Compound & Symmetry & Functional & Formation energy [eV per atom] \\
\hline
tetragonal Ga$_4$Co$_8$Sc$_{18}$GeSi & P4/mmm, #123 & r2SCAN meta-GGA & -0.43 \\